At the r2SCAN+rVV10 level, La-substituted Pbca Hf₀.₅Zr₀.₅O₂ (antipolar orthorhombic), La/(all cations) = 6.25%, compensating O vacancy site fraction = 1.56% (relaxed lattice parameters and positions (zero stress), one Hf₁₅Zr₁₅La₂O₆₃ SQS, no configurational averaging) shows a La effective coordination number of 6.5, a mean La bond length of 2.388 Å, a Hf effective coordination number of 6.8, a mean Hf bond length of 2.134 Å, a Zr effective coordination number of 6.6 and a mean Zr bond length of 2.146 Å.